## AlZrPt2 (space group P63/mmc)
r2SCAN results
formation energy: -1.24 eV/atom

## Pt2MnLu2 (space group Immm)
PBEsol results
formation energy: -0.83 eV/atom

## Cu2HgSI2 (space group Cmc21)
HSEsol results
formation energy: -0.36 eV/atom

## In2BeS4 (space group I-42m)
r2SCAN results
formation energy: -0.88 eV/atom

## NbRhO4 (space group Cmcm)
r2SCAN results
formation energy: -2.04 eV/atom

## AlIrSi (space group P21/m)
r2SCAN results
formation energy: -0.60 eV/atom

## Fe6Sr5O8N4 (space group C2)
r2SCAN results
formation energy: -1.64 eV/atom

## Pt3Ni3Mn2 (space group R-3m)
PBE results
formation energy: -0.23 eV/atom

## BeSiN2 (space group Pmc21)
r2SCAN results
formation energy: -1.39 eV/atom

## Ni2Sb3Te (space group R-3)
r2SCAN results
formation energy: -0.14 eV/atom

## CdGa2S4 (space group P-42m)
HSEsol results
formation energy: -0.80 eV/atom

## TlLiO2 (space group R-3m)
r²SCAN+rVV10 results
formation energy: -1.28 eV/atom